Calculated properties

| crystal | method | remark | energy relative to the bulk monoclinic (P21/c) phase [meV per cation] |
|---|---|---|---|
| bulk tetragonal (P42/nmc) ZrO2 | r²SCAN on r²SCAN+rVV10 geometries | not checked against measurements | 79.8 |
| bulk antipolar orthorhombic (Pbca) Hf0.5Zr0.5O2 | one-shot HSE06 on r²SCAN+rVV10 orbitals and geometries | not checked against measurements | 54.8 |
| bulk tetragonal (P42/nmc) HfO2 | LDA on r²SCAN+rVV10 geometries | not checked against measurements | 114.6 |